{"formula": "GaInSb₂", "sg": "Cm", "case": "R3m-ordered", "xc": "r2SCAN", "relative energy E_rel (reference: P1 ordering) [meV/atom]": 9.511}